Computed values

Q: What does HSE06-D3(BJ)//r2SCAN+rVV10 give for the etch step (*O)2SiF2 + H(g) → (*O)SiF2• + *OH (H• breaking the Si-O back bond, from the O side) on amorphous SiO2 with 4.1 F per nm² (at a site with one Si that starts bonded to F at 1.56, F at 1.58, O at 1.60 and O at 1.61 Å, whose 1.61 Å bond breaks, 1.45 nm² cell) (remark: not checked against measurements; one patch of a glass that a learned potential made; one site of one small amorphous model; the surface is metastable, as it has a lower form)?
A: The E_ads of the reactant (negative if bound) is -0.02 eV.

Task: estimate the RPBE//r2SCAN+rVV10 result for the reaction Ga(CH3)3(g) + H* → Ga(CH3)2* + CH4(g) (exchange with a surface group; the two bonds swap partners) at a surface Ge atom on H-covered Ge(001)-2×1 (surface supercell of 2.56 nm²) (remark: not checked against measurements).
Answer: reactant adsorption energy (negative if bound) 0.27 eV, E(separated products) − E(separated reactants) -0.84 eV, energy change from separated reactants to products still adsorbed on the surface -0.61 eV and desorption energy of the volatile product -0.23 eV

Q: What does HSE06-D3(BJ)//r2SCAN+rVV10 with a ωB97M-V cluster correction give for the reaction SiH3Cl(g) → SiH2Cl* + H* (dissociative adsorption) at the two atoms of the upper terrace's last dimer (bare Si and bare Si) on otherwise H-passivated Si(001)-2×1 surface with rebonded SB steps (surface supercell of 4.73 nm²) (remark: not checked against measurements)?
A: The reactant adsorption energy (negative if bound) is -0.38 eV and the reaction energy from separated reactants to product is -2.38 eV.